Computed values

silver impurity at the CSL Σ9 (114)[1-10] symmetric tilt boundary in fcc rhodium (one impurity atom per 1.23 nm²) was studied in DFT-PBEsol (remark: the same calculation in r2SCAN missed its lab check), where its energy change on moving the solute from a substitutional site in bulk Rh to the most stable segregation site equals -0.75 eV.